Computed values

When the reaction Si-O + HBr → Si-Br + H-O of one molecule with one Si-O bond in amorphous SiO2 with one OH group to six Si (modelled as Si36O75H6) (at one 1.63 Å bond picked for a low transition state, with the attacked Si bonded to 4 O, and the leaving O to 2 Si at an angle of 136° to the bond, in the product) is calculated with r2SCAN+rVV10 (remark: the glass is a bond-switching model), the Si–O distance for the scissile bond (attacked to departing atom) is 2.25 Å, the Si–Br distance (attacked atom to the molecule's Br) is 2.25 Å, the separation between the incoming molecule's Br and the transferred H is 2.33 Å and the separation between the departing oxygen and the hydrogen being transferred is 0.97 Å.
When the reaction Si-O + H2S → Si-SH + H-O of one molecule with one Si-O bond in amorphous HfSiO4 (at one 1.6 Å bond picked for a low transition state, with the attacked Si bonded to 4 O, and the leaving O to 2 Si at an angle of 130° to the bond, in the product) is calculated with r2SCAN+rVV10 (remark: a learned potential made the glass; the molecule splits at another bond first; the attacked bond doesn't fully break), the Si–O distance for the scissile bond (attacked to departing atom) is 1.86 Å, the Si–S distance (attacked atom to the molecule's S) is 2.16 Å, the separation between the incoming molecule's S and the transferred H is 3.04 Å and the separation between the departing oxygen and the hydrogen being transferred is 1.00 Å.
When the reaction Si-O + HBr → Si-Br + H-O of one molecule with one Si-O bond in bond-switch-generated a-SiO2 of normal density (once the molecule has reacted with one 1.62 Å bond between the attacked Si (bonded to 4 O) and the leaving O (bonded to 2 Si, bond angle 122°), selected for its low transition state) is calculated with r2SCAN+rVV10 (remark: the glass is a bond-switching model; the attacked bond doesn't fully break), the Si–O distance for the scissile bond (attacked to departing atom) is 1.82 Å, the Si–Br distance (attacked atom to the molecule's Br) is 2.37 Å, the separation between the incoming molecule's Br and the transferred H is 2.40 Å and the separation between the departing oxygen and the hydrogen being transferred is 1.00 Å.